AM05 run on LiAgSr2As2 (P-4m2) (remark: doubtful: it includes the strain energy of another functional's geometry) finished: energy of mixing from LiSrAs and AgSrAs in the P4/nmm structure = -19.23 meV/atom